crystal	symmetry	method	net magnetic moment μ [μ_B/atom]
MnCrTi	P4122	DFT (PBE)	0.00
CaGaSi	P-6m2	DFT (r2SCAN)	0.00
Pb2SrBa2O7	Pca21	DFT (r2SCAN)	0.00
IF3 (iodine(III) fluoride)	Pnma	r²SCAN+D4	0.00